Computed values

SG4 run on ZrRuAuZn in No. 47 finished: electronic density of states near the Fermi level (within about 0.2 eV) = 0.516 states/eV per atom, mean Fermi velocity ⟨vF⟩ = 4.437 10⁵ m/s
N12 run on HfTi4Mn in No. 12, -3.6% (001) biaxial strain finished: electronic density of states near the Fermi level (within about 0.2 eV) = 1.024 states/eV per atom, E_strain = 36.77 meV/atom, mean in-plane stress σ∥ (positive = tensile) = -10.12 GPa
DFT (PBEsol) run on Ta3VW4 in No. 123 finished: electronic density of states near the Fermi level (within about 0.2 eV) = 0.727 states/eV per atom, G_VRH = 75.22 GPa, aggregate Young's modulus Y (VRH) = 206.0 GPa, single-crystal elastic constant C11 = 387.4 GPa, single-crystal elastic constant C12 = 191.7 GPa, single-crystal elastic constant C13 = 202.0 GPa
r2SCAN meta-GGA run on Hf2CSe in No. 160 finished: electronic density of states near the Fermi level (within about 0.2 eV) = 0.121 states/eV per atom, Drude plasma energy ħω_p averaged over directions = 2.110 eV, intraband plasma frequency ωp (E ∥ ab) = 2.267 eV, Drude plasma energy ħω_p along the c axis = 1.755 eV, ⟨ρλ⟩ (orientational average) = 50.37 10⁻¹⁶ Ω m², ρλ perpendicular to the c-axis = 45.01 10⁻¹⁶ Ω m²